bilayer of SnSSe (S-Sn-Se from the bottom) on GaSe in AbbA AbC stacking, sites lettered from the bottom, anions in capitals, strained to a common lattice / HSE06-D3(BJ) on r2SCAN+rVV10 geometries (remark: not checked against measurements; sensitive to the layer spacing, which this method didn't relax) / energy difference from the AbbA BcA-stacked bilayer 117.54 meV per unit cell
alpha-Al2O3 (space group R-3c), Ca on Al's site, charge +2, spin 3/2, about C3 symmetry, nucleus: Al with 6 O at 1.80 to 2.13 Å, 2.13 Å from the atom with the most spin, mean of 3 alike / DFT-HSE06 (remark: the ground state is unsure) / aluminum-27 nuclear quadrupole coupling eQV_zz/h -6.46 MHz / η 0.85 / net spin within the atom's Voronoi cell -0.006 electrons / s-orbital spin population in the atom's PAW sphere -0.003 electrons / site-projected net spin of p character (PAW sphere) -0.004 electrons / Nd↑ − Nd↓ in the atom's PAW sphere -0.001 electrons
TiO2-terminated tetragonal SrTiO3(001), initially clean, with 7.4 HF nm⁻² adsorbed, 1.21 nm² cell / r2SCAN+rVV10 (remark: a rebuilt layer, which a real surface needn't reach) / Q_Bader (mean) of added H bound to 1 O 0.63 e / r(H-O), average bond length for added H atoms bonded to 1 O 0.976 Å
normal C-O bond in the near-interface region of the SiO2/4H-SiC(1-100) stack, 0.4 Å into the amorphous SiO2 from interface 1, total charge 0, reaction: C-O + HF → C-F + H-O / r2SCAN + transition-state theory with a kT/h prefactor (remark: one path at one site in one model; may include a change elsewhere in the stack; not checked against measurements) / log10 of the ZPE-corrected forward rate constant in s⁻¹ at 125 °C -10.6 / log10 of the ZPE-corrected forward rate constant in s⁻¹ at 400 °C -0.8 / log10 of the reverse-reaction rate per second with zero-point vibrational energy correction, 125 °C 3.7 / log10 of the reverse-reaction rate per second with zero-point vibrational energy correction, 400 °C 7.7